PET-MAD-S 1.6 (machine-learned potential) predicts that TaNbO5 (Pm) has a volume of 13.8 Å³ per atom. PET-OMat-S (machine-learned potential) gives SmBCO (samarium barium copper oxide) (-3% (001) biaxial strain, out-of-plane dimension fixed) an energy relative to the unstrained cell of 27.62 meV/atom and a mean in-plane stress, positive in tension of -11.45 GPa. PBE predicts that SnGeSi₄N₈ (Pm, No. 6) (biaxial ε∥ = -3%, (001) plane) (remark: doubtful) has a hole mass (harmonic mean over directions) of 1.742 m_e and an energy relative to the unstrained cell of 23.05 meV/atom. HSE06 gives a 2D sheet of GaS (gallium(II) sulfide) a calculated smallest direct gap of 3.226 eV. PET-MAD-S 1.6 (machine-learned potential) predicts that WMoN₂ (tungsten molybdenum nitride) (P-6m2, No. 187) (+2% (0001) biaxial strain, out-of-plane dimension fixed) has an energy relative to the unstrained cell of 16.62 meV/atom and a mean in-plane stress, positive in tension of 12.59 GPa. PBEsol gives Ga5As3Sb2 (R3m) (+2.4% biaxial strain in the (11-20) plane) a strain normal to the (11-20) plane of -1.389 %. PBEsol+D3(BJ) predicts that alpha-SnO (P4/nmm) (+1.5% biaxial strain in the (001) plane, other dimensions held) has a calculated smallest direct gap of 1.832 eV. As measured, unstrained SnO (P4/nmm) has a smallest direct gap of 2.27 eV. RPBE gives MgZn₂O₃ (magnesium zinc oxide) (Cmc2₁, No. 36) a hole mass (harmonic mean over directions) of 0.823 m_e. PW91 gives SnSi₅Ge₆ (Pm, No. 6) (uniaxial [100] strain of +1.6%, laterally clamped) a calculated smallest direct gap of 0.260 eV. PBEsol gives Sn₂HfNbO₆ (tin hafnium niobium oxide) (P4/mmm, No. 123) a density of states within about 0.2 eV of the Fermi level of 0.337 states/eV per atom. r2SCAN gives Ge₃Si (P-6m2, No. 187) (+1.5% uniaxial deformation along [0001]) a lattice constant a of 3.950 Å, a lattice constant c of 13.17 Å, a density of 4.590 g/cm³, a mean distance to the nearest neighbour of 2.423 Å, a shortest distance from Si to its first shell of neighbours of 2.416 Å and a longest distance from Si to its first shell of neighbours of 2.419 Å. PBE+U gives Li₂Cu₄FeO₄ (lithium copper iron oxide) (P4₂/nmc, No. 137) a net magnetic moment of 0.36 μB per atom. PBE gives intermetallic Fe₂CuNi₅ (Pmmm, No. 47) (biaxial ε∥ = +0.5%, (001) plane) a net magnetic moment of 1.11 μB per atom. PBEsol gives Ge3C5 (Cm) (at 3 GPa) a calculated band gap of 0.00 eV. PBE predicts that FeZnSSe (Cm, No. 8) (biaxial ε∥ = +1.6%, (001) plane) has a longest distance from S to its first shell of neighbours of 2.374 Å and a strain normal to the (001) plane of -1.093 %. SevenNet-l3i5 (machine-learned potential) gives HfSn₃Se₈ (hafnium tin selenide) (I-42m, No. 121) (remark: without LO-TO splitting) a highest zone-center phonon frequency of 213 cm⁻¹.